Simulation summary

GaAs (F-43m), in compression along [110], other stresses relaxed
functional: r²SCAN
volume change (at 12% compressive strain): -7.5 %
volume change (at 14% compressive strain): -8.7 %